Computed values

According to G0W0@r2SCAN, perovskite KMgF3 (space group Pm-3m) has a least direct gap by G0W0 from r2SCAN of 12.75 eV and an excess of the least direct gap over the band gap by G0W0 from r2SCAN of 0.33 eV.

According to G0W0@r2SCAN, Rb(ClO4)Ne (space group F-43m) (start: r²SCAN) has a least direct gap by G0W0 from r2SCAN of 10.00 eV and an excess of the least direct gap over the band gap by G0W0 from r2SCAN of 0.00 eV.